Simulation summary

Calculations on a Si-for-Ga substitution (Si$_\text{Ga}$) in monoclinic gallium oxide (tetrahedral Ga site, charge +1, no free-carrier scattering, 1e20 defects/cm³, axes b < c < a) with PBEsol (partly with r2SCAN force constants) + T-matrix and Boltzmann transport (remark: the same calculation in r2SCAN missed its lab check on dopants that give free carriers; the defect's scattering is probably a little low) yield a lattice thermal conductivity κ$_{lat}$ in the [100] direction at 300 K of 11.7 W/m-K, a b-axis lattice thermal conductivity κ$_{lat}$ at 300 K of 18.8 W/m-K and a κ$_{lat}$ normal to the ab plane at 300 K of 15.3 W/m-K.
With HSE06 (partly with r2SCAN force constants) + T-matrix and Boltzmann transport, we obtain for Ti at a substitutional site (Ti$_\text{C}$) in cubic diamond (carbon) (neutral) (remark: the same calculation in r2SCAN missed its lab check; rough, as it's largely extrapolated to long waves; from a small supercell, whose images affect the defect strongly) a phonon thermal conductivity at 300 K and a defect density of 1 × 10²¹ cm⁻³ of 213 W/m-K.
With r2SCAN + T-matrix and Boltzmann transport, we obtain for a Li-for-Si substitution (Li$_\text{Si}$) in 4H-silicon carbide (No. 186) (4H polytype, quasi-cubic (k) Si site, charge -3, no free-carrier scattering, 1e20 defects/cm³, averaged over directions) (remark: this method missed its lab check on dopants that give free carriers; the defect's scattering is probably a little low) a phonon thermal conductivity at 300 K with mean free paths limited to 20 nm by boundary scattering of 26.9 W/m-K, a phonon thermal conductivity at 300 K with mean free paths limited to 100 nm by boundary scattering of 64.4 W/m-K and a phonon thermal conductivity at 300 K with mean free paths limited to 1000 nm by boundary scattering of 140 W/m-K.
Calculations on a Ca-for-Al substitution (Ca$_\text{Al}$) in AlN (aluminum nitride) (charge -1, no free-carrier scattering, 1e20 defects/cm³, averaged over directions) with PBEsol (partly with r2SCAN force constants) + T-matrix and Boltzmann transport (remark: the same calculation in r2SCAN missed its lab check on dopants that give free carriers; the defect's scattering is probably a little low) yield a phonon thermal conductivity at 300 K with defect-induced force-constant changes but no mass difference of 163 W/m-K.
With r2SCAN + T-matrix and Boltzmann transport, we obtain for a F-for-O substitution (F$_\text{O}$) in rutile tin dioxide (No. 136) (charge +1, no free-carrier scattering, 1e20 defects/cm³) (remark: this method missed its lab check on dopants that give free carriers; the defect's scattering is probably a little low) a lattice thermal conductivity perpendicular to the c axis at 300 K of 37.4 W/m-K and a κ$_L$ ∥ c at 300 K of 54.2 W/m-K.
Calculations on a Br-for-Ge substitution (Br$_\text{Ge}$) in zinc-blende GeSi (No. 216) (ordered model, charge +1, no free-carrier scattering) with r2SCAN + T-matrix and Boltzmann transport (remark: this method missed its lab check on dopants that give free carriers; rough, as its electronic state depends on the k-points; the real, disordered material conducts heat much less well; rough, as an atom is too loosely held to be harmonic) yield a lattice thermal conductivity at 300 K for a defect concentration of 1 × 10¹⁷ cm⁻³ of 125 W/m-K, a lattice thermal conductivity κ$_L$ (300 K, 1e18 defects/cm³) of 113 W/m-K, a lattice thermal conductivity κ$_l$ (300 K, 1e19 defects/cm³) of 77.5 W/m-K, a lattice thermal conductivity at 300 K for a defect concentration of 1 × 10²⁰ cm⁻³ of 33.6 W/m-K and a phonon thermal conductivity at 300 K and a defect density of 1 × 10²¹ cm⁻³ of 11.5 W/m-K.
With r2SCAN + T-matrix and Boltzmann transport, we obtain for a vacancy on Si's site in diamond cubic Si (Fd-3m) (charge +2, no free-carrier scattering) (remark: this method missed its lab check on dopants that give free carriers; the change in the bonds probably reaches beyond the atoms calculated; rough, as it's largely extrapolated to long waves; a lower structure may have been missed; this charge state may not be the stable one; rough, as an atom is too loosely held to be harmonic; sensitive to a small gap between the defect's levels) a phonon thermal conductivity at 300 K and a defect density of 1 × 10²¹ cm⁻³ of 15.1 W/m-K.
Calculations on a vacancy on the In sublattice of bixbyite indium oxide (No. 206) (S6-symmetric In site, charge -3, no free-carrier scattering) with PBEsol (partly with r2SCAN force constants) + T-matrix and Boltzmann transport (remark: the same calculation in r2SCAN missed its lab check on dopants that give free carriers; the defect's scattering is probably a little low; a lower structure may have been missed; this charge state may not be the stable one) yield a lattice thermal conductivity at 300 K for a defect concentration of 1 × 10¹⁷ cm⁻³ of 12.8 W/m-K, a lattice thermal conductivity κ$_L$ (300 K, 1e18 defects/cm³) of 12.7 W/m-K, a lattice thermal conductivity κ$_l$ (300 K, 1e19 defects/cm³) of 12.0 W/m-K and a lattice thermal conductivity at 300 K for a defect concentration of 1 × 10²⁰ cm⁻³ of 8.75 W/m-K.
Calculations on a Te-for-Sb substitution (Te$_\text{Sb}$) in GaSb (gallium antimonide) (charge +1, no free-carrier scattering, 1e20 defects/cm³) with r2SCAN + T-matrix and Boltzmann transport (remark: this method missed its lab check on dopants that give free carriers; the defect's scattering is probably a little low) yield a phonon thermal conductivity at 300 K with mean free paths limited to 20 nm by boundary scattering of 4.33 W/m-K, a phonon thermal conductivity at 300 K with mean free paths limited to 100 nm by boundary scattering of 10.0 W/m-K and a phonon thermal conductivity at 300 K with mean free paths limited to 1000 nm by boundary scattering of 20.9 W/m-K.
With r2SCAN + T-matrix and Boltzmann transport, we obtain for N on As's site in zinc-blende AlAs (F-43m) (neutral) (remark: this method missed its lab check) a lattice thermal conductivity at 300 K for a defect concentration of 1 × 10¹⁷ cm⁻³ of 100 W/m-K, a lattice thermal conductivity κ$_L$ (300 K, 1e18 defects/cm³) of 98.4 W/m-K, a lattice thermal conductivity κ$_l$ (300 K, 1e19 defects/cm³) of 84.7 W/m-K, a lattice thermal conductivity at 300 K for a defect concentration of 1 × 10²⁰ cm⁻³ of 47.7 W/m-K and a phonon thermal conductivity at 300 K and a defect density of 1 × 10²¹ cm⁻³ of 18.6 W/m-K.
Calculations on interstitial Al (Al$_\text{i}$) in GaAs (gallium arsenide) (charge +1, no free-carrier scattering, 1e20 defects/cm³) with HSE06 (partly with r2SCAN force constants) + T-matrix and Boltzmann transport (remark: the same calculation in r2SCAN missed its lab check on dopants that give free carriers; the defect's scattering is probably a little low) yield a phonon thermal conductivity at 300 K with mean free paths limited to 20 nm by boundary scattering of 5.32 W/m-K, a phonon thermal conductivity at 300 K with mean free paths limited to 100 nm by boundary scattering of 9.75 W/m-K and a phonon thermal conductivity at 300 K with mean free paths limited to 1000 nm by boundary scattering of 16.6 W/m-K.
Calculations on a Si-for-P substitution (Si$_\text{P}$) in InP (indium phosphide) (charge -1, no free-carrier scattering) with PBEsol (partly with r2SCAN force constants) + T-matrix and Boltzmann transport (remark: the same calculation in r2SCAN missed its lab check on dopants that give free carriers; the defect's scattering is probably a little low; the change in the bonds probably reaches beyond the atoms calculated) yield a lattice thermal conductivity at 300 K for a defect concentration of 1 × 10¹⁷ cm⁻³ of 51.1 W/m-K, a lattice thermal conductivity κ$_L$ (300 K, 1e18 defects/cm³) of 50.9 W/m-K, a lattice thermal conductivity κ$_l$ (300 K, 1e19 defects/cm³) of 49.1 W/m-K, a lattice thermal conductivity at 300 K for a defect concentration of 1 × 10²⁰ cm⁻³ of 38.4 W/m-K and a phonon thermal conductivity at 300 K and a defect density of 1 × 10²¹ cm⁻³ of 20.8 W/m-K.
With r2SCAN + T-matrix and Boltzmann transport, we obtain for interstitial F (F$_\text{i}$) in alpha-alumina (No. 167) (charge -1, no free-carrier scattering, 1e20 defects/cm³, averaged over directions) (remark: this method missed its lab check on dopants that give free carriers; the defect's scattering is probably a little low) a lattice thermal conductivity at 300 K with defect scattering from force-constant changes only (defect mass neglected) of 34.3 W/m-K.
Calculations on a S-for-O substitution (S$_\text{O}$) in rutile germanium dioxide (neutral, averaged over directions) with PBEsol (partly with r2SCAN force constants) + T-matrix and Boltzmann transport (remark: the same calculation in r2SCAN missed its lab check) yield a lattice thermal conductivity at 300 K for a defect concentration of 1 × 10¹⁷ cm⁻³ of 44.9 W/m-K, a lattice thermal conductivity κ$_L$ (300 K, 1e18 defects/cm³) of 44.8 W/m-K, a lattice thermal conductivity κ$_l$ (300 K, 1e19 defects/cm³) of 43.6 W/m-K, a lattice thermal conductivity at 300 K for a defect concentration of 1 × 10²⁰ cm⁻³ of 36.1 W/m-K and a phonon thermal conductivity at 300 K and a defect density of 1 × 10²¹ cm⁻³ of 19.4 W/m-K.
Calculations on a Hg-for-Ga substitution (Hg$_\text{Ga}$) in GaN (gallium nitride) (charge -1, no free-carrier scattering, 1e20 defects/cm³, averaged over directions) with r2SCAN + T-matrix and Boltzmann transport (remark: this method missed its lab check on dopants that give free carriers; the defect's scattering is probably a little low) yield a phonon thermal conductivity at 300 K with defect-induced force-constant changes but no mass difference of 134 W/m-K.
Calculations on an O-for-N substitution (O$_\text{N}$) in β-silicon nitride (2c (on the threefold axis) N site, charge +1, no free-carrier scattering, 1e20 defects/cm³) with r2SCAN + T-matrix and Boltzmann transport (remark: this method missed its lab check on dopants that give free carriers; the defect's scattering is probably a little low; this method makes the pure crystal's conductivity far too high) yield a lattice thermal conductivity perpendicular to the c axis at 300 K of 130 W/m-K and a κ$_L$ ∥ c at 300 K of 301 W/m-K.
Calculations on a P-for-Mg substitution (P$_\text{Mg}$) in MgO (magnesium oxide) (charge +3, no free-carrier scattering, 1e20 defects/cm³) with HSE06 (partly with r2SCAN force constants) + T-matrix and Boltzmann transport (remark: the same calculation in r2SCAN missed its lab check on dopants that give free carriers; the defect's scattering is probably a little low) yield a phonon thermal conductivity at 300 K with mean free paths limited to 20 nm by boundary scattering of 16.1 W/m-K, a phonon thermal conductivity at 300 K with mean free paths limited to 100 nm by boundary scattering of 25.1 W/m-K and a phonon thermal conductivity at 300 K with mean free paths limited to 1000 nm by boundary scattering of 34.4 W/m-K.
Calculations on a H-for-P substitution (H$_\text{P}$) in zinc-blende aluminum phosphide (charge +2, H relaxed off the site, no free-carrier scattering, 1e20 defects/cm³) with PBEsol (partly with r2SCAN force constants) + T-matrix and Boltzmann transport (remark: the same calculation in r2SCAN missed its lab check on dopants that give free carriers) yield a lattice thermal conductivity κ$_L$ at 300 K in the mass-only approximation for defect scattering of 67.7 W/m-K.
Calculations on a Ga-for-In substitution (Ga$_\text{In}$) in InAs (indium arsenide) (neutral) with HSE06 (partly with r2SCAN force constants) + T-matrix and Boltzmann transport (remark: the same calculation in r2SCAN missed its lab check) yield a lattice thermal conductivity at 300 K for a defect concentration of 1 × 10¹⁷ cm⁻³ of 27.3 W/m-K, a lattice thermal conductivity κ$_L$ (300 K, 1e18 defects/cm³) of 27.2 W/m-K, a lattice thermal conductivity κ$_l$ (300 K, 1e19 defects/cm³) of 26.6 W/m-K, a lattice thermal conductivity at 300 K for a defect concentration of 1 × 10²⁰ cm⁻³ of 22.8 W/m-K and a phonon thermal conductivity at 300 K and a defect density of 1 × 10²¹ cm⁻³ of 13.1 W/m-K.
With PBEsol (partly with r2SCAN force constants) + T-matrix and Boltzmann transport, we obtain for an In-for-Ga substitution (In$_\text{Ga}$) in GaP (gallium phosphide) (neutral, 1e20 defects/cm³) (remark: the same calculation in r2SCAN missed its lab check) a phonon thermal conductivity at 300 K with mean free paths limited to 20 nm by boundary scattering of 6.86 W/m-K, a phonon thermal conductivity at 300 K with mean free paths limited to 100 nm by boundary scattering of 15.1 W/m-K and a phonon thermal conductivity at 300 K with mean free paths limited to 1000 nm by boundary scattering of 29.5 W/m-K.
With PBEsol (partly with r2SCAN force constants) + T-matrix and Boltzmann transport, we obtain for a H-for-N substitution (H$_\text{N}$) in c-boron nitride (charge +1, 1 unpaired electron, no free-carrier scattering, 1e20 defects/cm³) (remark: the same calculation in r2SCAN missed its lab check on dopants that give free carriers; the defect's scattering is probably a little low; leaves out scattering by the defect's spin or reorientation; from a small supercell, whose images affect the defect strongly) a phonon thermal conductivity at 300 K with defect-induced force-constant changes but no mass difference of 303 W/m-K.
Calculations on zinc-blende ZnSe (F-43m) with PBEsol (partly with r2SCAN force constants) + Boltzmann transport (3- and 4-phonon and isotope scattering) (remark: only informally compared with measurements) yield a phonon thermal conductivity at 300 K with mean free paths limited to 20 nm by boundary scattering of 3.86 W/m-K, a phonon thermal conductivity at 300 K with mean free paths limited to 100 nm by boundary scattering of 7.81 W/m-K and a phonon thermal conductivity at 300 K with mean free paths limited to 1000 nm by boundary scattering of 13.8 W/m-K.
Calculations on a Mg-for-Zr substitution (Mg$_\text{Zr}$) in baddeleyite (zirconia) (charge -2, no free-carrier scattering, 1e20 defects/cm³, averaged over directions) with r2SCAN + T-matrix and Boltzmann transport (remark: this method missed its lab check on dopants that give free carriers; the defect's scattering is probably a little low; the host's anharmonic force constants fit less well than usual) yield a phonon thermal conductivity at 300 K with defect-induced force-constant changes but no mass difference of 8.68 W/m-K.
Calculations on a C-for-B substitution (C$_\text{B}$) in zinc-blende boron phosphide (No. 216) (charge +1, no free-carrier scattering, 1e20 defects/cm³) with PBEsol (partly with r2SCAN force constants) + T-matrix and Boltzmann transport (remark: the same calculation in r2SCAN missed its lab check on dopants that give free carriers) yield a lattice thermal conductivity κ$_L$ at 300 K in the mass-only approximation for defect scattering of 495 W/m-K and a phonon thermal conductivity at 300 K with defect-induced force-constant changes but no mass difference of 466 W/m-K.
With HSE06 (partly with r2SCAN force constants) + T-matrix and Boltzmann transport, we obtain for B on Ge's site in diamond-cubic Ge (Fd-3m) (charge -1, no free-carrier scattering, 1e20 defects/cm³) (remark: the same calculation in r2SCAN missed its lab check on dopants that give free carriers; from a small supercell, whose images affect the defect strongly) a phonon thermal conductivity at 300 K with mean free paths limited to 20 nm by boundary scattering of 7.30 W/m-K, a phonon thermal conductivity at 300 K with mean free paths limited to 100 nm by boundary scattering of 15.2 W/m-K and a phonon thermal conductivity at 300 K with mean free paths limited to 1000 nm by boundary scattering of 28.5 W/m-K.
Calculations on interstitial Li (Li$_\text{i}$) in cubic boron arsenide (No. 216) (charge +1, no free-carrier scattering, 1e20 defects/cm³) with HSE06 (partly with r2SCAN force constants) + T-matrix and Boltzmann transport (remark: the same calculation in r2SCAN missed its lab check on dopants that give free carriers) yield a lattice thermal conductivity at 300 K with defect scattering from force-constant changes only (defect mass neglected) of 354 W/m-K.
With HSE06 (partly with r2SCAN force constants) + T-matrix and Boltzmann transport, we obtain for a Ti-for-Ga substitution (Ti$_\text{Ga}$) in ZnInGaO$_4$ (indium gallium zinc oxide) (No. 160) (ordered model, charge +1, no free-carrier scattering, averaged over directions) (remark: the same calculation in r2SCAN missed its lab check on dopants that give free carriers; the defect's scattering is probably a little low; the real, disordered material conducts heat much less well) a lattice thermal conductivity at 300 K for a defect concentration of 1 × 10¹⁷ cm⁻³ of 25.4 W/m-K, a lattice thermal conductivity κ$_L$ (300 K, 1e18 defects/cm³) of 25.4 W/m-K, a lattice thermal conductivity κ$_l$ (300 K, 1e19 defects/cm³) of 25.3 W/m-K, a lattice thermal conductivity at 300 K for a defect concentration of 1 × 10²⁰ cm⁻³ of 24.7 W/m-K and a phonon thermal conductivity at 300 K and a defect density of 1 × 10²¹ cm⁻³ of 20.4 W/m-K.
With PBEsol (partly with r2SCAN force constants) + T-matrix and Boltzmann transport, we obtain for an In-for-Zn substitution (In$_\text{Zn}$) in ZnO (zinc oxide) (charge +1, no free-carrier scattering, averaged over directions) (remark: the same calculation in r2SCAN missed its lab check on dopants that give free carriers; the defect's scattering is probably a little low) a lattice thermal conductivity at 300 K for a defect concentration of 1 × 10¹⁷ cm⁻³ of 46.4 W/m-K, a lattice thermal conductivity κ$_L$ (300 K, 1e18 defects/cm³) of 46.2 W/m-K, a lattice thermal conductivity κ$_l$ (300 K, 1e19 defects/cm³) of 44.5 W/m-K, a lattice thermal conductivity at 300 K for a defect concentration of 1 × 10²⁰ cm⁻³ of 35.8 W/m-K and a phonon thermal conductivity at 300 K and a defect density of 1 × 10²¹ cm⁻³ of 18.6 W/m-K.